A Zn atom (neighbours O at 1.88 and 1.95 Å; H at 1.75 Å; nearest metal Ga at 2.83 Å; 1.74 Å from the defect) at an O vacancy holding one H (charge 0; as H on metal; the missing O was bonded to 2 In, 1 Ga and 1 Zn; nearest metals Zn at 1.7 Å, Ga at 1.9 Å, In at 2.3 Å, In at 2.6 Å and In at 3.9 Å) in low-density a-InGaZnO4 model with ρ = 5.24 g·cm⁻³ was studied in r2SCAN meta-GGA (remark: not checked against measurements; a learned potential made the glass; the isotropic part lacks core polarization; this form is never the stable one in HSE06), where its zinc-67 isotropic hyperfine constant equals 109 MHz, its ⁶⁷Zn hyperfine principal value (smallest in magnitude) equals 99.0 MHz, its intermediate-magnitude principal value of the ⁶⁷Zn hyperfine tensor equals 101 MHz and its largest-magnitude principal component of the zinc-67 hyperfine interaction equals 126 MHz.